DFT results

Within DFT (r2SCAN), Sc2RuAl3 [P63/mmc] is found to have a mean atomic volume of 17 Å³/atom.
Within DFT (r2SCAN), Ta4CuGa [I422] is found to have a mean atomic volume of 16 Å³/atom.
Ca3Pd3Al [Cmcm] was studied in DFT (r2SCAN), where its mean atomic volume equals 22 Å³/atom.
Within DFT (r2SCAN), Ba6Sr5 [Immm] is found to have a mean atomic volume of 63 Å³/atom.
Nb8V [I4/mmm] was studied in DFT (r2SCAN), where its mean atomic volume equals 18 Å³/atom.
Within DFT (r2SCAN), YRu2Zn2C [P4/mmm] is found to have a mean atomic volume of 15 Å³/atom.
Na2CuAuTe2 [P-6m2] was studied in r²SCAN+rVV10, where its mean atomic volume equals 25 Å³/atom.
LaNiRhB2C [I-4m2] was studied in DFT (r2SCAN), where its mean atomic volume equals 12 Å³/atom.
Sr2Au6InGa [C2/m] was studied in DFT (r2SCAN), where its mean atomic volume equals 24 Å³/atom.
COS [R3m] was studied in r²SCAN+rVV10, where its mean atomic volume equals 20 Å³/atom.
Ca3Y3ScS8 [R-3m] was studied in DFT (r2SCAN), where its mean atomic volume equals 23 Å³/atom.
C24H14F12N4O8Rh2 [P-1] was studied in r²SCAN+rVV10, where its mean atomic volume equals 11 Å³/atom.